Computed values

At the transition-state theory on optB88-vdW//r2SCAN+rVV10 level, the reaction O-[C4H12NSi]* + MoO2Cl2 → O-MoOCl2(O[C4H12NSi])* at a full inhibitor layer of bis(dimethylamino)dimethylsilane (bound by SiMe2(NMe2)2 + H* → SiC4H12N* + C2H7N; 1.7 per nm²) on a-HfO2 with a surface OH coverage of 6.7 per nm² (at a gas pressure of 10 Pa, in a 1.19 nm² simulation cell) (remark: not checked against measurements; an unconfirmed saddle; one patch of a glass that a learned potential made; the product can fall back, so it assumes a further step that takes 1 s; with estimated vibrations) shows a log10 of the net rate per site in s⁻¹, ignoring competing reactions (250 °C) of -10.2, a log10 of the net rate per site in s⁻¹, ignoring competing reactions (400 °C) of -6.9 and a log10 of the net rate per site in s⁻¹, ignoring competing reactions (550 °C) of -7.2.
At the transition-state theory on rev-vdW-DF2//r2SCAN+rVV10 level, the reaction MoO2Cl2 → MoO2Cl* + Cl* at a full inhibitor layer of 2,2,6,6-tetramethyl-3,5-heptanedione (enol) (bound by Hthd → C11H19O2* + ½ H2; 1.7 per nm²) on bare TiN(100) surface (at a gas pressure of 10 Pa, in a 1.78 nm² simulation cell) (remark: not checked against measurements; from a constrained structure, not a true saddle; its electronic state is in doubt; the adsorbed precursor is ionized, so this holds only at about one per cell; the rate leaves out the wait in a deeper state, so may be far too fast; the top may be a constrained point on the way into the layer; with estimated vibrations) shows a log10 of the net rate per site in s⁻¹, ignoring competing reactions (250 °C) of 4.2, a log10 of the net rate per site in s⁻¹, ignoring competing reactions (400 °C) of 3.9 and a log10 of the net rate per site in s⁻¹, ignoring competing reactions (550 °C) of 3.4.
At the transition-state theory on optB88-vdW//r2SCAN+rVV10 level, the reaction [C7H8N]* + Ru(EtCp)2 → EtCp* + [C7H8N]Ru(EtCp) (Ru(EtCp)2 = bis(ethylcyclopentadienyl)ruthenium) at a full inhibitor layer of p-toluidine (bound by toluidine → C7H8N* + ½ H2; 4.0 per nm²) on bare Cu(111) (1.48 nm² cell, gas at 10 Pa) (remark: not checked against measurements; a higher saddle may lie on the way; a surface atom is drawn up, over an unknown barrier; an inhibitor lifts off the surface, over an unknown barrier; from a constrained structure, not a true saddle; the products lie above the transition state; with estimated vibrations) shows a log10 of the net rate per site in s⁻¹, ignoring competing reactions (150 °C) of -44.8, a log10 of the net rate per site in s⁻¹, ignoring competing reactions (250 °C) of -35.6 and a log10 of the net rate per site in s⁻¹, ignoring competing reactions (350 °C) of -29.4.
According to transition-state theory on rev-vdW-DF2//r2SCAN+rVV10, the reaction C5H10F3OSi* + H* → C5H11F3OSi at a full inhibitor layer of (dimethylamino)dimethyl(3,3,3-trifluoropropyl)silane (bound by SiMe2(C2H4CF3)(NMe2) + H* → SiC5H10F3* + C2H7N; 2.1 per nm²) on a-SiO2 with a surface OH coverage of 4.1 per nm² (surface cell area 1.45 nm²) (remark: r2SCAN+rVV10 missed its lab check on layers' densities and losses; no saddle was found; one patch of a glass that a learned potential made; the reference surface relaxed to a lower form; the slab has a lower form) has a log10 of the net rate per site in s⁻¹, ignoring competing reactions (150 °C) of -11.1, a log10 of the net rate per site in s⁻¹, ignoring competing reactions (250 °C) of -5.3, a log10 of the net rate per site in s⁻¹, ignoring competing reactions (350 °C) of -1.4 and a log10 of the net rate per site in s⁻¹, ignoring competing reactions (450 °C) of 1.3.
According to transition-state theory on rev-vdW-DF2//r2SCAN+rVV10, the reaction HfCp2Me2 → Hf(C5H5)Me2* + C5H5* (HfCp2Me2 = bis(cyclopentadienyl)dimethylhafnium) at a full inhibitor layer of 3-hexyne (bound by hexyne → C6H9* + ½ H2; 3.2 per nm²) on bare Ru(0001) (1.57 nm² cell, gas at 10 Pa) (remark: not checked against measurements; from a constrained structure, not a true saddle; the final products' energy is unknown; with estimated vibrations) has a log10 of the net rate per site in s⁻¹, ignoring competing reactions (150 °C) of -44.6, a log10 of the net rate per site in s⁻¹, ignoring competing reactions (250 °C) of -36.7 and a log10 of the net rate per site in s⁻¹, ignoring competing reactions (350 °C) of -31.4.
According to transition-state theory on r2SCAN+rVV10, the reaction N-H* + Mo(PhEt)2 → N-Mo(PhEt)(PhEt·H)* (Mo(PhEt)2 = bis(ethylbenzene)molybdenum) on β-Si3N4(0001) surface terminated with 6.0 OH nm⁻² and 6.0 NH nm⁻² (at a gas pressure of 10 Pa, in a 1.50 nm² simulation cell) (remark: this method missed its lab check on sticking probabilities; a lower path may exist; a structure isn't fully relaxed; its electronic state is in doubt; the path runs on past a lower product; the product can fall back, so it assumes a further step that takes 1 s; the slab has a lower form; with estimated vibrations) has a log10 of the net rate per site in s⁻¹, ignoring competing reactions (150 °C) of -60.5, a log10 of the net rate per site in s⁻¹, ignoring competing reactions (250 °C) of -51.8, a log10 of the net rate per site in s⁻¹, ignoring competing reactions (350 °C) of -45.9 and a log10 of the net rate per site in s⁻¹, ignoring competing reactions (450 °C) of -41.6.
According to transition-state theory on rev-vdW-DF2//r2SCAN+rVV10, the reaction HfCl4 → HfCl3* + Cl* at a full inhibitor layer of bis(dimethylamino)dimethylsilane (bound by SiMe2(NMe2)2 + H* → SiC4H12N* + C2H7N; 1.4 per nm²), less one molecule per cell, on Cu2O(100) with 5.6 bridging OH per nm² (a model of copper's native oxide) (1.43 nm² cell, gas at 10 Pa) (remark: not checked against measurements; from a constrained structure, not a true saddle; in the adsorbed product the ligand only bridges to the surface; no saddle was found; the product can fall back, so it assumes a further step that takes 1 s; with estimated vibrations) has a log10 of the net rate per site in s⁻¹, ignoring competing reactions (150 °C) of 1.1, a log10 of the net rate per site in s⁻¹, ignoring competing reactions (250 °C) of 0.9 and a log10 of the net rate per site in s⁻¹, ignoring competing reactions (350 °C) of -0.8.
According to transition-state theory on rev-vdW-DF2//r2SCAN+rVV10, the reaction SiH3(NiPr2) → SiH3* + NiPr2* (SiH3(NiPr2) = (diisopropylamino)silane) at a full inhibitor layer of butanethiol (bound by BuSH → C4H9S* + ½ H2; 6.1 per nm²), less one molecule per cell, on bare W(110) (1.48 nm² cell, gas at 10 Pa) (remark: not checked against measurements; from a constrained structure, not a true saddle; the final products' energy is unknown; the reference layer relaxed to a lower form; with estimated vibrations) has a log10 of the net rate per site in s⁻¹, ignoring competing reactions (150 °C) of -47.6, a log10 of the net rate per site in s⁻¹, ignoring competing reactions (250 °C) of -38.8 and a log10 of the net rate per site in s⁻¹, ignoring competing reactions (350 °C) of -32.8.